Within revPBE, Ge4BiSb3Te10 [Pm] (remark: doubtful: it includes the strain energy of another functional's geometry) is found to have a mixing enthalpy with respect to Cm Ge₂Sb₂Te₅ and Cm Ge₂Bi₂Te₅ of 1.584 meV per atom.
Ge2BiSbTe5 [Cm] was studied in PET-OMat-S (machine-learned potential) (remark: doubtful: the cell and its end members may not have kept one structure), where its mixing enthalpy with respect to Cm Ge₂Sb₂Te₅ and Cm Ge₂Bi₂Te₅ equals 1.035 meV per atom.